Calculations on the gas-phase reaction Ti(N(CH3)2)4 + SiH3NHSiH3 → Ti(N(SiH3)2)(N(CH3)2)3 + HN(CH3)2 (second reactant: a molecular model of an imide bridge; surface modeled: silicon nitride) with r²SCAN-D4//ωB97X-D3(BJ) (remark: not checked against measurements) yield a ΔH of reaction at 298 K of -24.9 kJ/mol.

Calculations on Hf-site Co (Co_Hf) in ordered Hf0.5Zr0.5O2 (Pc) (polar orthorhombic phase, Hf and Zr in alternate (001) planes, charge -3, spin 1, about C1 symmetry, nucleus: Co with 3 O at 2.02 to 2.09 Å, part of the defect and with the most spin) with r²SCAN on HSE06 geometries (remark: not checked against measurements) yield a quadrupolar coupling constant CQ of ⁵⁹Co of 46.7 MHz.

Calculations on the transition state of the gas-phase silylation Ni(Me-amd)2 + SiH4 → Ni(Me-amd)(SiH3) + HMe-amd (singlet path; HMe-amd: N,N'-dimethylacetamidine, Me-amd: N,N'-dimethylacetamidinate) with ωB97X-D3(BJ) yield an imaginary frequency magnitude of 678 cm^-1, a length of the additional Ni-H bond between the two reactants of 1.62 Å, a MBO(Ni–H) for the additional bond between reactants 1 and 2 of 0.35 and a sum of Hirshfeld atomic charges Σq over the fragment from reactant 1 of -0.02 e.

Calculations on the reaction Rh(Me-amd)(CO)2* → Rh(CO)2* + Me-amd* on Rh(111) precovered with 5.1 C2H5 per nm² (1.57 nm² cell, Me-amd: N,N'-dimethylacetamidinate) with harmonic transition-state theory on r²SCAN+rVV10//rev-vdW-DF2 (remark: the same calculation in rev-vdW-DF2 missed its lab check on clean surfaces' barriers; any barrier to entering the layer is left out; no saddle, and the path may rise further; the slab's lower magnetic state isn't used; may be too fast, as any rise to the separated fragments isn't counted) yield a log10 of the reactive uptake coefficient at 300 °C, excluding site blocking by the layer of -2.2.

With r²SCAN+rVV10//rev-vdW-DF2, we obtain for the reaction 1/7 Mo5Si3(s) + SiH4(g) → 5/7 MoSi2(s) + 2 H2(g) (remark: not checked against measurements) an electronic energy change of the reaction, ΔE of -0.77 eV, a reaction free energy ΔG(T = 200 °C, pi = 1 bar for each gas) of -1.25 eV, a reaction free energy ΔG(T = 300 °C, pi = 1 bar for each gas) of -1.34 eV and a reaction free energy ΔG(T = 400 °C, pi = 1 bar for each gas) of -1.44 eV.

Calculations on a V_O + NH complex near the a-La2O3/a-SiO2 interface (z = 1.8 Å into amorphous La2O3, with z = 0 at interface 1) with TASK (remark: one site in one model; shallow levels aren't counted; the passivant doesn't stay bonded at the defect; includes a wider rearrangement of the stack; a more oxidized form may be more stable; its depth differs with its charge) yield a most stable defect charge state with the Fermi energy at the amorphous La2O3 valence-band edge of 6 e and an equilibrium charge state at EF = EC in a-La2O3 of -2 e.

Calculations on an In atom (bonded to 5 O; 2.83 Å from the defect) at an O vacancy (charge +2; the missing O was bonded to 3 In; nearest metals In at 2.4 Å, In at 2.6 Å, In at 2.8 Å, In at 2.8 Å and Ga at 2.9 Å) in In-Ga-O in the amorphous phase (In:Ga at. ratio 3:1) with HSE06 on r²SCAN geometries (remark: such values missed their lab check, which had only other elements; a learned potential made the glass) yield a quadrupole coupling constant C_Q of ¹¹⁵In of 202 MHz.

Calculations on C2H6(ads) → C2H5(ads) + H(ads) on Al-terminated D023-ZrAl3(110) with r²SCAN+rVV10//rev-vdW-DF2 (remark: not checked against measurements) yield a reaction energy for separately adsorbed reactants and products of 0.17 eV.

With PBEsol ΔSCF on r²SCAN+rVV10 geometries, we obtain for an N atom (in C5H15N2Sn; bonded to 2 C and Sn, and to Zn of the surface) of the adsorbed product of the step O-H* + SnMe(NMe2)3 → O-SnMe(NMe2)2* + HNMe2 on hydroxylated wurtzite ZnO(0001), with 5.6 bridging OH per nm² (coverage 0.92 per nm²) (remark: its lab check passed, but had no case like this; the slab has an unscreened polarization field; the slab's own field lowers the top's lines by roughly 0.2 eV against the substrate's; the product may have lower forms) a N 1s core ionization energy (relative to the vacuum level of the surface with no adsorbate, calibrated using one experimental peak) of 401.60 eV.

Calculations on the Sn–Ba complex (Sn_Hf–Ba_Hf) in monoclinic hafnium(IV) oxide (P2_1/c) (charge -1, spin 1/2, about C1 symmetry, nucleus: O with 1 Sn at 1.99 Å, 1 O at 2.04 Å, 2 Hf at 2.08 to 2.85 Å and 1 Ba at 2.48 Å, 2.04 Å from the atom with the most spin) with HSE06 yield a principal component of A(¹⁷O) with the smallest absolute value of 0.17 MHz, an oxygen-17 hyperfine interaction tensor eigenvalue with the middle absolute value of -1.00 MHz, an oxygen-17 hyperfine interaction tensor eigenvalue farthest from zero of -215 MHz and a core contribution to the ¹⁷O Fermi contact term of 61.7 MHz.

Calculations on the Ti–Li complex (Ti_Al–Li_Al) in w-aluminium nitride (charge 0, spin 1/2, about Cs symmetry, nucleus: N with 3 Al at 1.89 Å and 1 Li at 2.34 Å, with the most spin) with r²SCAN on HSE06 geometries (remark: in a test radical the isotropic part was over 25% off the all-electron value) yield an isotropic ¹⁴N hfcc of 40.7 MHz and a ¹⁴N anisotropic hyperfine constant b (A∥ = a + 2b) of 32.6 MHz.

Calculations on Al-site Mo (Mo_Al) in ordered AlSb0.125As0.875 (F-43m) (ordered alloy, 16e site, 3 As + 1 Sb neighbours at a mean 2.49 Å) with r²SCAN with HSE06 band edges (remark: a further charge may be stable) yield a max. stable charge state q of 1 e and a minimum stable charge state of 0.00 e.